First-principles data

compound, case, method, remark, net Rh growth per cycle (100 °C) [atoms/nm²], net Rh growth per cycle (200 °C) [atoms/nm²], net Rh growth per cycle (300 °C) [atoms/nm²], net Rh growth per cycle (400 °C) [atoms/nm²]
"thermal ALD of Rh on Rh(211) from Rh(acac)(CO)2, then Si2H6", "doses: 10 Pa for 2 s then 100 Pa for 10 s, with 5 s purges, acac: acetylacetonate", a mean-field microkinetic model on optB88-vdW//rev-vdW-DF2 (worse than guessing on published processes), "this model missed its lab check; every site acts as a step edge in the model; the precursor already loosens a ligand as it lands; the model has no sink for the precursor's carbon, so any that stays limits growth; saturation is unsure, as dense layers rebuild the surface; no growth of Rh, with solid SiC favoured; that may be false, as this functional puts deposition too far uphill", 0.00, 0.00, 0.00, 0.00